DFT results

Q: What does r²SCAN+rVV10//rev-vdW-DF2 in VASP give for D022 Al3Ta?
A: The formation energy from the elements is -0.37 eV atom⁻¹.
Experiment gives it a formation enthalpy of -26.1 kcal/mol (298 K).

Task: estimate the HSE06 (relaxed in HSE06) result for an interstitial O2 molecule in amorphous Ga-Zn oxide (Ga:Zn = 1:5) (at a site beside a void where it rests at charge 0 as a triplet O2 molecule, with O bonded to no metal, and O bonded to Zn at 2.46 Å) (remark: a learned potential made the glass; not checked against measurements, and a related check on crystals missed; one site in one model; includes a lasting rearrangement of the glass).
Answer: effective electron–electron correlation energy U 0.56 eV

Q: What does r²SCAN-D4/SMD//B3LYP-D4 with no outer waters give for the aqueous conversion of [Zr(C2O4)(OH)3(H2O)]⁻ (distorted octahedral, singlet, ligand bound by 2 carboxyl O) to [Zr(C2O4)(OH)3]⁻ (trigonal bipyramidal, singlet, ligand bound by 2 carboxyl O) (balanced by liquid water; ligand, in any protonation state: oxalate) (remark: not checked against measurements)?
A: The change in standard Gibbs free energy at 25 °C is 15.7 kJ mol⁻¹.

Task: estimate the PBEsol (partly with r²SCAN force constants) + T-matrix and Boltzmann transport result for the silicon interstitial in cubic AlP (1E20 defects/cc, defect charge +2, free-carrier scattering off) (remark: the same calculation in r2SCAN missed its lab check on dopants that give free carriers; the defect's scattering is probably a little low).
Answer: LTC at 300 K with the defect modelled as massless and altering only the interatomic force constants 36.1 W m⁻¹ K⁻¹

Task: estimate the HSE06 result for interstitial oxygen in amorphous InGaZnO4 (at a site where it rests at charge 0 as a peroxide ion, with O bonded to In at 2.24 Å, In at 2.25 Å, In at 2.30 Å, and O bonded to Ga at 2.09 Å, Ga at 2.32 Å, Fermi level at the conduction band minimum, against ½O2) (remark: a learned potential made the glass; not checked against measurements, and a related check on crystals missed; one site in one model).
Answer: E_f (q = 0) 1.14 eV and E_f (q = -2) -0.98 eV

Task: estimate the HSE06 ΔSCF on r²SCAN+rVV10 geometries result for a surface O atom (bonded to In, and to Hf of the adsorbate; accepting an H bond from O; 0.7 Å above the adsorbate-free surface's top heavy atom) beside the adsorbed product of the step O-H* + Hf(NEtMe)4 → O-Hf(NEtMe)3* + HNEtMe on (111) facet of In2O3 in the bixbyite structure, hydroxylated to 3.4 bridging OH per nm² (coverage 0.56 × 10¹⁴ cm⁻²) (remark: its lab check passed, but had no case like this; the product may have lower forms; less sure, as electrons probably drifted into a level that the hole pulls down).
Answer: O 1s BE (vs. E_vac of the adsorbate-free surface, one-point calibration to experiment) 533.51 eV and ΔEB(O 1s) relative to the substrate line -0.31 eV

Task: estimate the RPBE-D3//r²SCAN+rVV10 result for CO adsorbate on Si(111) with a complete Si–Cl termination layer (intact molecule, surface coverage 0.87 nm^-2) (remark: not checked against measurements).
Answer: adsorption energy (negative if bound) -0.10 eV

Task: estimate the r²SCAN on HSE06 geometries result for interstitial O in MgO (Fm-3m) (charge +1, spin 1/2, about C2h symmetry, nucleus: Mg with 6 O at 1.97 to 2.12 Å, 2.12 Å from the atom with the most spin, mean of 2 alike) (remark: the isotropic part lacks core polarization).
Answer: ²⁵Mg isotropic hyperfine coupling constant 0.73 MHz and magnesium-25 anisotropic HFCC b defined by A∥ = a_iso + 2b -0.42 MHz

Task: estimate the r²SCAN result for Al substituting for Co at the coincidence interface of CoAl(110) with Si-terminated 3C-SiC(111) (one antisite atom per 0.90 nm², matched at 8:11 surface cells, rotated by 12.4°, SiC strained by 3.1% and -3.3%) (remark: this method missed its lab check; an idealized interface, with no sites tried inside the SiC; the host has moments that may be an artifact; may not be fully relaxed; the interface was relaxed in a higher electronic state; includes a transfer of charge that parted faces wouldn't have).
Answer: ΔW_sep per antisite (Rice–Wang), antisite on the SiC fracture surface, negative if embrittling -1.05 eV and areal change in work of separation, antisite atom on the SiC fracture surface -0.19 J m-2

Q: What does r²SCAN ΔSCF on r²SCAN+rVV10 geometries give for a Cl atom (in ClMo; bonded to Mo) of reacted MoCl5 (split into ClMo (on Mo) and 4 × Cl (on Mo)) on bare Mo(110) (coverage 0.89 per nm²) (remark: not checked against measurements; other products may be lower)?
A: The ΔBE_initial(Cl 2p3/2) vs. Cl bonded to H in HCl(g), with Φ of the adsorbate-free surface added is -1.12 eV.

Q: What does r²SCAN+rVV10 give for the reaction O-H* + SiHCl3 → O-SiCl3* + H2 on amorphous Al2O3 with 7.2×10¹⁴ OH/cm² (1.11 nm² periodic slab model) (remark: not checked against measurements; one patch of a glass that a learned potential made; other bonds change too; the slab has a lower form)?
A: The energy change of reaction from isolated reactants to adsorbed products is -1.37 eV, the ΔE_rxn (separated reactants → separated products) is -1.35 eV and the desorption energy of the gaseous by-product is 0.01 eV.

Task: estimate the PBE0-D3(BJ) result for the gas-phase reaction Hf(OMe)4(NH3) → Hf(OMe)4 + NH3 (remark: not checked against measurements).
Answer: BDE_298 55.9 kJ mol⁻¹ and reaction entropy at 298 K and 1 bar 126 J/(mol K)

Q: What does rev-vdW-DF2 give for SiH4* → SiH3* + H* on Si-terminated C54-TiSi2(111) with 17.6 Ti/nm² preadsorbed (periodic surface cell of 1.36 square nanometres) (remark: this method missed its lab check on clean surfaces' barriers; the program warned about an electronic state; the saddle is mainly another motion than the bond's breaking; the clean surface's value is doubtful; it binds differently on the clean surface)?
A: The ΔETS relative to the clean surface (gas-phase reference for both) is -0.12 eV.

Task: estimate the rev-vdW-DF2 result for W(CO)6 adsorbed on a bare CoSi2(111) slab with a Si-Co-Si surface trilayer (intact molecule, surface coverage 0.91 nm^-2) (remark: partly dissociated, with a bond stretched by over 18%; at best metastable, as a reacted form is lower in r2SCAN+rVV10).
Answer: d_min(C_ads-Co_surf) 1.82 Å

Q: What does optB88-vdW//rev-vdW-DF2 give for MoH2Cp2 adsorbed on Si-terminated Mo3Si(110) (remark: the same calculation in rev-vdW-DF2 missed its lab check on binding energies)?
A: The ΔG of adsorption at 200 °C and a pressure of 10 Pa, harmonic adsorbate model is -0.13 eV, the ΔG of adsorption at 300 °C and a pressure of 10 Pa, harmonic adsorbate model is 0.15 eV and the ΔG of adsorption at 400 °C and a pressure of 10 Pa, harmonic adsorbate model is 0.43 eV.

Q: What does ωB97M-V/SMD//B3LYP-D4 give for the fourth transition state in the aqueous cleavage of the In-O bond of In(OH)2(H2O)-OZn(OH)(H2O)2 (a cluster model of an oxide of In, Ga, Zn or Sn, such as IGZO or ITO) by H2O2 (keeping its O-O bond) (3 further explicit waters, etchant at 1 mol/L, a path on which the metal first binds the new group; at this point: In-O breaks)?
A: The Wiberg bond index (WBI) for the In-O bond to the departing group is 0.06, the intrinsic atomic orbital (IAO) charge on the In center is 1.60 e and the IAO atomic charge on the departing O atom is -0.84 e.

Task: estimate the r²SCAN+rVV10 result for one H2O molecule in amorphous SiOCN (hydrogen content 11 at.%, cell composition Si40O40N18C10H14) (at rest in the deepest energy well of a single cell, centered 1.97 Å from the closest atom of the undisturbed matrix, with a closest contact of 1.88 Å between H and O) (remark: the glass is a bond-switching model; for the intact gas, which may also react with the glass).
Answer: net charge of the molecule from Bader analysis -0.02 e, longest molecular bond length 0.976 Å, maximum host-atom displacement 0.26 Å and strain energy E_strain of the host glass 0.09 eV

Q: What does B3LYP-D4/C-PCM give for the first transition state in the aqueous oxidation of the Si-Si bond of Si(OSiH3)(SiH3)2-SiH3 (a cluster model of silicon under its native oxide) by peracetic acid (3 further explicit waters, etchant at 1 mol/L, multistep oxidation; at this point: Si-O forms and 2 H transfers)?
A: The r(Si–Si_leaving) is 2.350 Å, the absolute value of the imaginary frequency is 184 cm-1, the incipient Si–O bond length is 2.191 Å and the angle between the forming bond and the leaving-group bond is 82 degrees.

Task: estimate the r²SCAN result for Ni solute at the (10-12)[1-210] symmetrical tilt grain boundary in hcp Ru (areal solute density 1/0.69 nm⁻²) (remark: not checked against measurements).
Answer: surface segregation energy from a substitutional site in bulk Ru, solute at its most stable site on either fracture surface (negative if bound) -0.61 eV

Q: What does ωB97M-V//PBE0-D3(BJ) give for the gas-phase reaction MoF5(NCO) → MoF5 + NCO (remark: not checked against measurements)?
A: The BDE_298 is 212.2 kJ mol⁻¹, the ΔG (298 K, 1 bar) is 156 kJ mol⁻¹, the ΔG (500 K, 1 bar) is 118 kJ mol⁻¹ and the ΔG (700 K, 1 bar) is 80 kJ mol⁻¹.

Q: What does rev-vdW-DF2 give for the reaction CHCHC* → C2H2* + C* on Ni/Si-terminated NiSi(010) (axes b < a < c) (remark: this method missed its lab check; the barrier may be too low, as DFT didn't follow the whole path)?
A: The Ea from the adsorbed reactant is 1.31 eV.

Task: estimate the ωB97M-V without VV10//ωB97X-D3(BJ) result for gaseous Zr(NH2)3(NMe2) (name: triamido(dimethylamido)zirconium) (remark: not checked against measurements).
Answer: static isotropic electronic polarizability α_iso 16.2 Å^3

Task: estimate the r²SCAN+rVV10 on rescaled rev-vdW-DF2 geometries result for Pd(100) with one Pd atom 1.9 Å below the surface replaced by Br (Br does not stay on-site when relaxed) (remark: the same calculation in rev-vdW-DF2 missed its lab check on pure metals; metastable, as the impurity lies over 1 eV lower away from the site).
Answer: Br-for-Pd substitutional energy with μ(Br) = E(HBr, gas) − ½E(H2, gas) and μ(Pd) = E(solid Pd) per atom 1.08 eV and E_segr from a like site at 3.9 Å depth to this site (negative if exothermic) -0.43 eV

Q: What does ωB97X-D3(BJ) give for the complex formed between MoO2Cl2 and C6H5OH in the gas phase before they react to yield MoO2(OC6H5)Cl and HCl (singlet; second reactant: a molecular model of a phenolic hydroxyl; surface modeled: an oxidised carbon mask, or a resist)?
A: The entropy with respect to the infinitely separated reactants (298 K, 1 bar) is -162.9 J/(mol K) and the Hirshfeld charge of the first reactant fragment is -0.12 e.

Task: estimate the HSE06-D3(BJ)//r²SCAN+rVV10 result for the reaction Si* + F* + iPrOH(g) → Si(OiPr)* + HF(g) at a top Si atom (originally bonded to 3 O and 1 F) on low-cristobalite SiO2(101) with 4.9 F per nm² (in-plane supercell area: 1.63 nm2) (remark: not checked against measurements).
Answer: reaction energy of the ligand's uptake 0.11 eV

Q: What does binary-encounter-Bethe (BEB) theory on Hartree-Fock orbitals with an ωB97M-V threshold give for gaseous MoOBr2 (name: dibromooxomolybdenum) (remark: not checked against measurements; Hartree-Fock's electronic state may differ from DFT's)?
A: The total electron-impact ionization cross section at 10 eV is 0.0456 Å², the total electron-impact ionization cross section at 12 eV is 0.276 Å², the total electron-impact ionization cross section at 15 eV is 2.01 Å², the total electron-impact ionization cross section at 20 eV is 5.14 Å², the total electron-impact ionization cross section at 30 eV is 9.09 Å² and the total electron-impact ionization cross section at 50 eV is 12.1 Å².

Q: What does transition-state theory on ωB97M-V//r²SCAN+rVV10 give for TiCl4 adsorbed on amorphous TiO2 with 4.1 OH per nm² (1.46 nm² cell, gas at 10 Pa) (remark: not checked against measurements; one patch of a glass that a learned potential made; the adsorbed molecule has a nearly broken bond)?
A: The log10 of the equilibrium fractional coverage of the molecular (non-dissociated) precursor state at 250 °C, ignoring its reactions is -0.1.

Q: What does transition-state theory with Eckart tunneling on PW6B95-D3(BJ)//ωB97X-D3(BJ) give for the gas-phase protolysis Ru(C2H5)Cp(CO)2 + CH3OH → Ru(C2H5)(CH3O)(CO)2 + CpH (remark: the same calculation in ωB97M-V missed its lab check on rates; part of the path wasn't followed, so the barrier may be higher)?
A: The log₁₀ of the rate coefficient in cm³ molecule⁻¹ s⁻¹ at 100 °C in the high-pressure limit is -34.9, the log₁₀ of the rate coefficient in cm³ molecule⁻¹ s⁻¹ at 200 °C in the high-pressure limit is -30.7, the log₁₀ of the rate coefficient in cm³ molecule⁻¹ s⁻¹ at 300 °C in the high-pressure limit is -27.9 and the log₁₀ of the rate coefficient in cm³ molecule⁻¹ s⁻¹ at 400 °C in the high-pressure limit is -25.9.

Q: What does r²SCAN + T-matrix and Boltzmann transport give for the arsenic interstitial in BN (F-43m) (defects of charge -1, ignoring scattering from mobile carriers) (remark: this method missed its lab check on dopants that give free carriers; the defect's scattering is probably a little low; rough, as it's largely extrapolated to long waves)?
A: The lattice thermal conductivity κL (300 K, 1e21 defects/cm³) is 79.9 W m⁻¹ K⁻¹.

Task: estimate the PBE0-D3(BJ)/SMD//B3LYP-D4 result for the Si–Cl bond-breaking reaction of SiH2(SiH3)–Cl, a cluster model for Si following halogen-based etching, with OH⁻(aq) (3 extra explicit H2O, [etchant] = 1 M, direct route, no adduct) (remark: this method missed its lab check; rough, as its top isn't a saddle).
Answer: Gibbs free energy barrier at 25 °C (largest rise from the reactants or any preceding minimum) 31.3 kJ mol⁻¹ and log10 of the Eyring rate constant per bond (s⁻¹) at 25 °C and 1 M etchant 7.3

Task: estimate the r²SCAN result for an O atom (bonded to 2 In and 2 Zn; 2.58 Å from the defect) at an O vacancy holding two H (charge 0; as two H on metals; the missing O was bonded to 3 In; nearest metals In at 1.9 Å, In at 2.2 Å, In at 2.3 Å, Zn at 2.9 Å and Zn at 3.2 Å) in amorphous phase of In-Ga-Zn-O with 4:2:3 cation stoichiometry (remark: not checked against measurements; a learned potential made the glass; with the core hole its sign may differ).
Answer: O 1s binding energy shift without final-state effects, relative to the O average in the defect-free film 0.01 eV and O 1s binding energy shift in the initial-state approximation, relative to the same atom without the defect 0.09 eV

Q: What does HISS give for the carbon interstitial in beta-Ga2O3 (M_tot = 1 μ_B at q = +3, M_tot = 0 μ_B at q = +2, metastable state at q = +3) (remark: one charge is never the lowest (negative U); this method missed its lab check)?
A: The trap level Et − Ev (2+/3+) is 1.45 eV and the trap depth Ec − Et (2+/3+) is 3.94 eV.